Computed values

With PBEsol+DMFT, we obtain for the (010) facet of iron(II) tantalate in C2/m (7.5 Å thick film) a largest paramagnetic-state d-shell local moment at long times of 3.870 μ_B and a largest instantaneous d-shell magnetic moment of 3.889 μ_B.